Calculated properties

Within r2SCAN, tetragonal BaScNi<sub>4</sub>P<sub>4</sub> (P4/mmm, #123) is found to have a free-carrier plasma energy without interband screening of 3.91 eV, a smallest eigenvalue of the unscreened plasma frequency tensor of 2.85 eV, a first (lowest) plasmon energy of 16.92 eV, a percentage of solar radiation absorbed by an opaque slab of 47 %, a visible light transmittance of a 10 nm film of 39 % and an energy width ΔE of the hyperbolic window of 0.00 eV.
monoclinic Ta<sub>2</sub>IrTe<sub>6</sub> (C2/m, #12) was studied in r²SCAN+rVV10, where its free-carrier plasma energy without interband screening equals 2.88 eV, its smallest eigenvalue of the unscreened plasma frequency tensor equals 1.71 eV, its first (lowest) plasmon energy equals 18.74 eV, its percentage of solar radiation absorbed by an opaque slab equals 56 %, its visible light transmittance of a 10 nm film equals 46 % and its energy width ΔE of the hyperbolic window equals 0.00 eV.
hexagonal Mg<sub>3</sub>NiRh<sub>2</sub>Sn<sub>3</sub> (P-62m, #189) was studied in r2SCAN, where its free-carrier plasma energy without interband screening equals 4.41 eV, its smallest eigenvalue of the unscreened plasma frequency tensor equals 4.31 eV, its first (lowest) plasmon energy equals 15.62 eV, its −ε<sub>1</sub>/ε<sub>2</sub> at 633 nm equals 0.55, its percentage of solar radiation absorbed by an opaque slab equals 38 % and its visible light transmittance of a 10 nm film equals 36 %.
Within r²SCAN+rVV10, Sr2GeAsP (P21/m) is found to have a free-carrier plasma energy without interband screening of 3.16 eV, a smallest eigenvalue of the unscreened plasma frequency tensor of 0.73 eV, a first (lowest) plasmon energy of 12.84 eV, a percentage of solar radiation absorbed by an opaque slab of 60 %, a visible light transmittance of a 10 nm film of 56 % and an energy width ΔE of the hyperbolic window of 1.04 eV.
hexagonal YCo<sub>2</sub>Ga<sub>3</sub> (P6/mmm, #191) was studied in r2SCAN, where its free-carrier plasma energy without interband screening equals 1.88 eV, its smallest eigenvalue of the unscreened plasma frequency tensor equals 1.78 eV, its first (lowest) plasmon energy equals 14.92 eV, its −ε<sub>1</sub>/ε<sub>2</sub> at 633 nm equals 0.15, its percentage of solar radiation absorbed by an opaque slab equals 46 % and its visible light transmittance of a 10 nm film equals 35 %.
Within r2SCAN, La2Cu4AgGa3 (P-4m2) is found to have a free-carrier plasma energy without interband screening of 4.09 eV, a smallest eigenvalue of the unscreened plasma frequency tensor of 3.32 eV, a first (lowest) plasmon energy of 12.65 eV, a −ε<sub>1</sub>/ε<sub>2</sub> at 633 nm of 0.55, a percentage of solar radiation absorbed by an opaque slab of 35 % and a visible light transmittance of a 10 nm film of 35 %.
Within r2SCAN, tetragonal Y<sub>3</sub>RhCu<sub>2</sub> (P4/mmm, #123) is found to have a free-carrier plasma energy without interband screening of 4.53 eV, a smallest eigenvalue of the unscreened plasma frequency tensor of 3.60 eV, a first (lowest) plasmon energy of 11.74 eV, a −ε<sub>1</sub>/ε<sub>2</sub> at 633 nm of 0.37, a percentage of solar radiation absorbed by an opaque slab of 40 % and a visible light transmittance of a 10 nm film of 46 %.
BaYS2 (R3m) was studied in r²SCAN+rVV10, where its free-carrier plasma energy without interband screening equals 3.64 eV, its smallest eigenvalue of the unscreened plasma frequency tensor equals 2.67 eV, its first (lowest) plasmon energy equals 1.97 eV, its interband threshold energy E<sub>ib</sub> equals 0.54 eV, its above-plasmon transparency window width equals 0.00 eV and its −ε<sub>1</sub>/ε<sub>2</sub> at 633 nm equals 0.15.
Within r2SCAN, monoclinic Mg<sub>13</sub>Rh (C2/m, #12) is found to have a free-carrier plasma energy without interband screening of 4.51 eV, a smallest eigenvalue of the unscreened plasma frequency tensor of 4.40 eV, a first (lowest) plasmon energy of 11.20 eV, a −ε<sub>1</sub>/ε<sub>2</sub> at 633 nm of 1.2, a percentage of solar radiation absorbed by an opaque slab of 21 % and a visible light transmittance of a 10 nm film of 19 %.
tetragonal Sc<sub>2</sub>RhSn (P4/mmm, #123) was studied in r2SCAN, where its free-carrier plasma energy without interband screening equals 4.08 eV, its smallest eigenvalue of the unscreened plasma frequency tensor equals 3.92 eV, its first (lowest) plasmon energy equals 13.13 eV, its −ε<sub>1</sub>/ε<sub>2</sub> at 633 nm equals 0.02, its percentage of solar radiation absorbed by an opaque slab equals 44 % and its visible light transmittance of a 10 nm film equals 22 %.
Within r2SCAN, Sc3ZnO (C2/m) is found to have a free-carrier plasma energy without interband screening of 2.23 eV, a smallest eigenvalue of the unscreened plasma frequency tensor of 1.40 eV, a first (lowest) plasmon energy of 13.33 eV, a −ε<sub>1</sub>/ε<sub>2</sub> at 633 nm of 0.14, a percentage of solar radiation absorbed by an opaque slab of 45 % and a visible light transmittance of a 10 nm film of 35 %.
cubic CuPd<sub>4</sub>Se<sub>8</sub> (F-43m, #216) was studied in r2SCAN, where its free-carrier plasma energy without interband screening equals 2.59 eV, its first (lowest) plasmon energy equals 18.74 eV, its percentage of solar radiation absorbed by an opaque slab equals 48 %, its visible light transmittance of a 10 nm film equals 21 % and its average interband contribution to Im(ε) in the 800–2500 nm range equals 17.
Within r2SCAN, cubic MgCoIrGa (F-43m, #216) is found to have a free-carrier plasma energy without interband screening of 4.82 eV, a first (lowest) plasmon energy of 18.71 eV, a −ε<sub>1</sub>/ε<sub>2</sub> at 633 nm of 0.43, a percentage of solar radiation absorbed by an opaque slab of 38 %, a visible light transmittance of a 10 nm film of 25 % and an average interband contribution to Im(ε) in the 800–2500 nm range of 30.
BaCaZn2Ga2 (P-3m1) was studied in r2SCAN, where its free-carrier plasma energy without interband screening equals 3.58 eV, its smallest eigenvalue of the unscreened plasma frequency tensor equals 3.23 eV, its first (lowest) plasmon energy equals 10.85 eV, its −ε<sub>1</sub>/ε<sub>2</sub> at 633 nm equals 0.02, its percentage of solar radiation absorbed by an opaque slab equals 46 % and its visible light transmittance of a 10 nm film equals 26 %.
orthorhombic HoPdAl was studied in r2SCAN, where its free-carrier plasma energy without interband screening equals 3.66 eV, its smallest eigenvalue of the unscreened plasma frequency tensor equals 2.89 eV, its first (lowest) plasmon energy equals 14.40 eV, its −ε<sub>1</sub>/ε<sub>2</sub> at 633 nm equals 0.21, its percentage of solar radiation absorbed by an opaque slab equals 40 % and its visible light transmittance of a 10 nm film equals 24 %.
Ti3Fe2Ag (P4/mmm) was studied in r2SCAN, where its free-carrier plasma energy without interband screening equals 3.62 eV, its smallest eigenvalue of the unscreened plasma frequency tensor equals 1.33 eV, its first (lowest) plasmon energy equals 13.78 eV, its −ε<sub>1</sub>/ε<sub>2</sub> at 633 nm equals 0.11, its percentage of solar radiation absorbed by an opaque slab equals 42 % and its visible light transmittance of a 10 nm film equals 25 %.